Computed values

[r2SCAN+rVV10] InF (indium(I) fluoride) (space group Pnma): ε_2^inter(3 eV) = 11, ε_2^inter(5 eV) = 2.5
[r2SCAN] Ta2WMn (space group Fm-3m): ε_2^inter(0.5 eV) = 50, ε_2^inter(0.75 eV) = 39, ε_2^inter(1 eV) = 34, ε_2^inter(1.25 eV) = 29, ε_2^inter(1.5 eV) = 27, ε_2^inter(2 eV) = 23
[r2SCAN] HfMo2Al2 (space group P4/mbm): ε_2^inter(0.5 eV) = 25, ε_2^inter(0.75 eV) = 15, ε_2^inter(1 eV) = 15, ε_2^inter(1.25 eV) = 15, ε_2^inter(1.5 eV) = 18, ε_2^inter(2 eV) = 17
[r2SCAN] Ti6NSe2 (space group C2/m): ε_2^inter(0.5 eV) = 67, ε_2^inter(0.75 eV) = 52, ε_2^inter(1 eV) = 40, ε_2^inter(1.25 eV) = 33, ε_2^inter(1.5 eV) = 30, ε_2^inter(2 eV) = 21
[r2SCAN] LaPt4In (space group Cmmm): ε_2^inter(3 eV) = 12, ε_2^inter(5 eV) = 6.7
[r2SCAN] Ag2InTeSe4 (space group I-4m2): ε_2^inter(0.5 eV) = 12, ε_2^inter(0.75 eV) = 24, ε_2^inter(1 eV) = 21, ε_2^inter(1.25 eV) = 17, ε_2^inter(1.5 eV) = 17, ε_2^inter(2 eV) = 15
[r2SCAN] Ta6Mo5Ir (space group Immm): ε_2^inter(3 eV) = 20, ε_2^inter(5 eV) = 15
[r2SCAN] CeCoSi (space group P4/nmm): ε_2^inter(0.5 eV) = 33, ε_2^inter(0.75 eV) = 27, ε_2^inter(1 eV) = 30, ε_2^inter(1.25 eV) = 27, ε_2^inter(1.5 eV) = 25, ε_2^inter(2 eV) = 19
[r2SCAN] AgS (space group P63/mmc): ε_2^inter(3 eV) = 3.5, ε_2^inter(5 eV) = 4.0
[r2SCAN] Sc4Ir5Ga (space group P4/mmm): ε_2^inter(3 eV) = 7.9, ε_2^inter(5 eV) = 17
[r2SCAN] YMg4Zn2 (space group P42/mnm): ε_2^inter(0.5 eV) = 127, ε_2^inter(0.75 eV) = 75, ε_2^inter(1 eV) = 41, ε_2^inter(1.25 eV) = 37, ε_2^inter(1.5 eV) = 33, ε_2^inter(2 eV) = 17
[r2SCAN] CaCu4Al2 (space group I4/mmm): ε_2^inter(3 eV) = 13, ε_2^inter(5 eV) = 5.6
[r2SCAN] Au8Al (space group I4/mmm): ε_2^inter(0.5 eV) = 118, ε_2^inter(0.75 eV) = 38, ε_2^inter(1 eV) = 15, ε_2^inter(1.25 eV) = 8.3, ε_2^inter(1.5 eV) = 5.8, ε_2^inter(2 eV) = 3.6
[r2SCAN] Pt7Zn (space group Fm-3m): ε_2^inter(0.5 eV) = 95, ε_2^inter(0.75 eV) = 54, ε_2^inter(1 eV) = 47, ε_2^inter(1.25 eV) = 36, ε_2^inter(1.5 eV) = 25, ε_2^inter(2 eV) = 15
[r2SCAN] Ag3Ga8 (space group Pm-3m): ε_2^inter(0.5 eV) = 123, ε_2^inter(0.75 eV) = 112, ε_2^inter(1 eV) = 70, ε_2^inter(1.25 eV) = 62, ε_2^inter(1.5 eV) = 36, ε_2^inter(2 eV) = 19
[r2SCAN] CaIn6Sn5 (space group Immm): ε_2^inter(0.5 eV) = 204, ε_2^inter(0.75 eV) = 106, ε_2^inter(1 eV) = 80, ε_2^inter(1.25 eV) = 57, ε_2^inter(1.5 eV) = 47, ε_2^inter(2 eV) = 28
[r2SCAN] Mg4Au5Ge (space group P4/mmm): ε_2^inter(3 eV) = 5.9, ε_2^inter(5 eV) = 3.7
[r2SCAN] Sr3Mg4Pd4 (space group Immm): ε_2^inter(3 eV) = 6.9, ε_2^inter(5 eV) = 2.3
[r2SCAN] Pt6AgZn (space group P4/mmm): ε_2^inter(3 eV) = 11, ε_2^inter(5 eV) = 4.6
[r2SCAN] Mg7Zn2Ga2 (space group C2/m): ε_2^inter(3 eV) = 6.5, ε_2^inter(5 eV) = 1.4
[r2SCAN] La3Cu4Sb4O2 (space group I4/mmm): ε_2^inter(3 eV) = 11, ε_2^inter(5 eV) = 7.2
[r2SCAN] MnP-type palladium monogermanide (space group Pnma): ε_2^inter(0.5 eV) = 44, ε_2^inter(0.75 eV) = 34, ε_2^inter(1 eV) = 29, ε_2^inter(1.25 eV) = 23, ε_2^inter(1.5 eV) = 22, ε_2^inter(2 eV) = 22
[r2SCAN] CaRh2GaSn (space group P4/nmm): ε_2^inter(3 eV) = 9.2, ε_2^inter(5 eV) = 5.1
[r2SCAN] Hf2InC (space group R3m): ε_2^inter(3 eV) = 14, ε_2^inter(5 eV) = 9.2
[r2SCAN+rVV10] Hf5P2Te4 (space group R-3m): ε_2^inter(0.5 eV) = 35, ε_2^inter(0.75 eV) = 35, ε_2^inter(1 eV) = 30, ε_2^inter(1.25 eV) = 25, ε_2^inter(1.5 eV) = 21, ε_2^inter(2 eV) = 15
[r2SCAN] Zr2Se (space group C2/m): ε_2^inter(3 eV) = 9.5, ε_2^inter(5 eV) = 8.7
[r2SCAN] Mg6AuGa (space group I4/mmm): ε_2^inter(0.5 eV) = 125, ε_2^inter(0.75 eV) = 76, ε_2^inter(1 eV) = 66, ε_2^inter(1.25 eV) = 45, ε_2^inter(1.5 eV) = 32, ε_2^inter(2 eV) = 14
[r2SCAN] LaIrPdSn2 (space group P4/nmm): ε_2^inter(0.5 eV) = 59, ε_2^inter(0.75 eV) = 55, ε_2^inter(1 eV) = 41, ε_2^inter(1.25 eV) = 21, ε_2^inter(1.5 eV) = 14, ε_2^inter(2 eV) = 9.4
[r2SCAN] Ca3Pd6In2 (space group Im-3m): ε_2^inter(0.5 eV) = 75, ε_2^inter(0.75 eV) = 35, ε_2^inter(1 eV) = 20, ε_2^inter(1.25 eV) = 25, ε_2^inter(1.5 eV) = 20, ε_2^inter(2 eV) = 16
[r2SCAN] Zr2PdN (space group Cmcm): ε_2^inter(3 eV) = 10, ε_2^inter(5 eV) = 8.5
[r2SCAN] CeCuAsH (space group P-3m1): ε_2^inter(0.5 eV) = 4.3, ε_2^inter(0.75 eV) = 7.8, ε_2^inter(1 eV) = 9.1, ε_2^inter(1.25 eV) = 8.7, ε_2^inter(1.5 eV) = 10, ε_2^inter(2 eV) = 18
[r2SCAN] NiPd3 (space group Pmm2): ε_2^inter(0.5 eV) = 115, ε_2^inter(0.75 eV) = 70, ε_2^inter(1 eV) = 44, ε_2^inter(1.25 eV) = 32, ε_2^inter(1.5 eV) = 26, ε_2^inter(2 eV) = 19